First-principles data

compound, space group, system, method, result
BC₂Li₃, "C2/m, #12", -, vdW-DF-cx, ρ 1.60 g cm⁻³; signed distance to the hull of all other phases (positive above) 40 meV per atom; density of states at the Fermi level 0.18 per eV per atom
Hf₆N₁₅Sc₈Zn, "C2/m, #12", -, DFT-PBEsol, ΔEf -1.9 eV per atom
Au₂NaTl, "Pmma, #51", -, DFT-r2SCAN, "ρph(300 K) along the best-conducting direction (r2SCAN) 15.83 uOhm cm; resistivity anisotropy ρ_max/ρ_min (r2SCAN) 2.35; electrical resistivity due to phonon scattering at 77 K, calculated with Ziman's formula and the r2SCAN functional 5.92 uOhm cm; temperature coefficient of resistivity (TCR) due to electron-phonon scattering at room temperature, calculated with r2SCAN 0.337 % per K; Drude momentum relaxation time at room temperature calculated with r²SCAN 7.7 fs; unscreened plasma frequency ωp from the r²SCAN functional 5.03 eV"
PdPtSi, "P6̄2m, #189", (112̄1) surface, DFT-r2SCAN, surface energy σ 1.5 J m-2
AlGaO₄Si, "R3c, #161", -, DFT-r2SCAN, total magnetic moment per atom 0.0 μB/atom
BeGa2O4, R-3, -, HISS, calculated HISS band gap 6.08 eV; calculated difference between the lowest direct and fundamental band gaps (E_dir − Eg) in HISS 0.00 eV
BO₃Sc, "R3̄c, #167", temperature: 300, "Boltzmann equation in PET-MAD, on a structure that the potential relaxed and DFT didn't", "MLIP-BTE fraction of phonon thermal conductivity arising from intermode tunneling at room temperature 3.00 %; four-phonon scattering fraction for heat-carrying phonons at room temperature (BTE, MLIP) 6.0 %; Λ at κ_cum/κL = 0.5 (MLP-based phonon BTE, 300 K) 27.8 nm; κ_lat (a axis, 300 K, MLIP-BTE) 16.08 W/(m·K); κL along b at room temperature (BTE, MLIP) 16.08 W/(m·K); κL,c(300 K) from MLIP + phonon BTE 17.08 W/(m·K)"
Ga₂InLi, "P4/mmm, #123", spin-orbit: if heavy, anisotropic Eliashberg theory in r2SCAN, "anisotropic Eliashberg Tc (r2SCAN, with any spin-orbit correction) 5.1 K"
O₅VY₂, "Pnma, #62", temperature: 300, Boltzmann equation in r2SCAN, mean phonon Γ/ω at room temperature (r2SCAN BTE) 1.70 %; ratio of coherence conductivity κc to total lattice thermal conductivity κL at room temperature (BTE with the r2SCAN functional) 5.79 %
ClK₂SbSn, "P3m1, #156", -, DFT-HSE06, calculated Eg^dir 1.66 eV
AlTe₂Tl, "I4/mcm, #140", -, DFT-HSE06, calculated bandgap 1.1 eV
Ge₃SiTe₆, "P1, #1", -, r2SCAN's bands fitted to HSE06's (with spin-orbit coupling), "HSE06 band gap of the underlying bands, including spin–orbit coupling 1.64 eV"
AuBe2, P63/mmc, (10-12) surface, DFT-r2SCAN, surface energy σ 1.6 J m-2
Ag₄Mn₃O₈, "R32, #155", -, r2SCAN+U, volume 12 Å³ per atom
B19 IrMo, -, -, G0W0 from r2SCAN, G0W0 quasiparticle lifetime of electrons 2 eV above the Fermi level 10.7 fs; electron IMFP at 2 eV (G0W0) 4.2 nm; electron IMFP at 5 eV (G0W0) 1.7 nm; G0W0 hole lifetime at 2 eV 7.2 fs; G0W0 hole inelastic mean free path at 2 eV 2.7 nm
Rb4Hf4Ge3O16, Pc, -, "r2SCANh, of the electrons alone, at long wavelengths", birefringence 0.007; refractive index n 1.586